- HfO2 at Δμ(O) = −3.8 eV with an atom missing from a fourfold-coordinated site adjacent to titanium: HSE06 relaxation energy E_rel of the first electron 1.10 eV, first-electron optical trap depth 3.52 eV